Calculated properties

intermetallic Cr2Fe4AlGa in P-4m2, No. 115 / MACE-MPA-0 (machine-learned potential) / mixing energy relative to CrFe2Al and CrFe2Ga in the F-43m structure 3.555 meV per atom